r2SCAN+rVV10 predicts that an α-In2Se3-type monolayer of Al2SSe2 (Se-Al-S-Al-Se from the bottom) (relaxed from a polar start, fourfold metal below and sixfold above) has a unit-cell parameter of 3.700 angstrom.